Simulation summary

PtCo2Fe5 in F222, orthorhombic, on the lattice of Fe5Co2Ni / DFT-PBEsol / average nearest-neighbour interatomic distance: 2.423 Å / ⟨d_NN⟩ (Pt site, 12-fold coordination): 2.510 Å
Ga2CuZr6 in P-62m, hexagonal / DFT-r2SCAN / density of electronic states g(E) within roughly 0.2 eV on either side of the Fermi level: 1.056 states/eV per atom